Computed values

According to r2SCAN+rVV10, the etch step (*O)SiF3 + *Si-F → *O-*Si + SiF4(g) (SiF4 leaving, with a neighbour's F; once the site has reacted with 2 HF) on SiO2(101) (α-cristobalite) with 4.9 F nm⁻² (1.63 nm² cell) has a q_Bader(O, reacting atom) at the TS of -1.68 e and a q_Bader(F, reacting atom) at the TS of -0.87 e.

At the r2SCAN+rVV10 level, the reaction O-H* + AlMe3 → O-AlMe2* + CH4 (AlMe3 = trimethylaluminium) at a full inhibitor layer of (dimethylamino)trimethylsilane (bound by SiMe3(NMe2) + H* → SiC3H9* + C2H7N; 2.7 per nm²), less one molecule per cell, on a-Al2O3 with an OH site density of 7.2 sites/nm² (1.11 nm² cell) (remark: one patch of a glass that a learned potential made; the slab has a lower form) shows a q_Bader of the reacting O atom at the transition state of -1.57 e, a q_Bader of the reacting H atom at the transition state of 0.48 e, a q_Bader of the reacting Al atom at the transition state of 2.44 e and a q_Bader of the reacting C atom at the transition state of -0.69 e.

According to r2SCAN+rVV10, the reaction [C5H13O2Si]* + Ru(tmm)(CO)3 → [C5H13O2Si]Ru(tmm)(CO)2* + CO (Ru(tmm)(CO)3 = tricarbonyl(trimethylenemethane)ruthenium) at a full inhibitor layer of trimethoxy(propyl)silane (bound by Si(nPr)(OMe)3 + H* → SiC5H13O2* + CH4O; 2.5 per nm²) on a-HfO2 with an OH site density of 6.7 sites/nm² (1.19 nm² cell) (remark: one patch of a glass that a learned potential made) has a q_Bader of the reacting O atom at the transition state of -1.39 e, a q_Bader of the reacting Ru atom at the transition state of 0.88 e and a q_Bader of the reacting C atom at the transition state of 1.14 e.